rhombohedral SiSb2S4 (R-3m) / HSE06 hybrid DFT / calculated electronic band gap 0.62 eV
L12 Pt3Al, biaxially strained by -0.8% in the (110) plane / HSE06 hybrid DFT / frequency of the lowest Γ-point optical mode (negative values denote imaginary frequencies) 103.0 cm^-1
Ba2LaTaS6 (R-3) / r2SCAN meta-GGA / static dielectric constant ε0 61.7
SrYGa2 (Amm2), on the lattice of SrCaGa2 / DFT (PBEsol) / average distance from each atom to its closest neighbor 2.933 Å / mean bond length between the Y site and its 6 nearest neighbours 3.071 Å
rhombohedral SrCoF6 (R-3m), ε_[1-100] = +2.25%, uniaxial / PET-OMat-S (machine-learned potential) / energy relative to the unstrained structure 0.438 meV per atom / uniaxial stress (+ tensile, − compressive) 0.402 GPa
Mg5S2Te3 (I-4m2), +1.8% shear strain between [110] and [001] / BLYP / energy relative to the unstrained structure 0.674 meV per atom / shear stress 0.394 GPa
rhombohedral PbGeSi3 (R3m) / r2SCAN meta-GGA / calculated electronic band gap 0.00 eV
rhombohedral Al7P3As4 (R3m) / DFT (PBEsol) / CBM effective mass 0.33 m_e
tetragonal Ta3Nb2Au (P4/mmm) / PBEsol+DMFT / largest screened d-shell local moment in the paramagnetic phase 0.103 μ_B / maximum short-time (τ = 0) d-shell moment 1.713 μ_B / quasiparticle mass enhancement 1/Z 1.034
monoclinic NaLiAu2F8 (C2/m) / DFT (PBEsol) / average high-frequency dielectric constant 2.481 / static refractive index n(0) averaged over directions 1.575
cubic NbNiGe (F-43m) / DFT (PBEsol) (remark: doubtful: two programs disagree under PBEsol) / resistivity ρ at 300 K 90.6 micro-ohm cm
CoPt5 (P4/mmm) / HSE06 hybrid DFT / frequency of the lowest Γ-point optical mode (negative values denote imaginary frequencies) 41.26 cm^-1
tetragonal ScGe2TaO8 (I-4m2) / r2SCAN meta-GGA / lattice parameter a 6.572 Å / lattice parameter c 6.209 Å / ρ_calc 6.182 g/cm3 / average distance from each atom to its closest neighbor 1.795 Å
rhombohedral VPbO2 (R-3m), ε_[1-100] = +2%, uniaxial / CHGNet 0.3.0 (machine-learned potential) / energy relative to the unstrained structure -0.212 meV per atom / uniaxial stress (+ tensile, − compressive) 0.602 GPa
hexagonal SnSTe (P63mc), ε_[1-100] = +2%, uniaxial / rVV10 (remark: without LO-TO splitting) / ω_max(Γ) 246 cm^-1
rhombohedral GaAl3N4 (R3m) / r2SCAN meta-GGA / frequency of the lowest Γ-point optical mode (negative values denote imaginary frequencies) 131.5 cm^-1 / average lattice thermal conductivity at 300 K 132.7 W/m·K / κL (⊥ c, 300 K) 168.6 W/m·K / isotropic average of the lattice thermal conductivity tensor at 300 K in the absence of isotopic disorder 138.7 W/m·K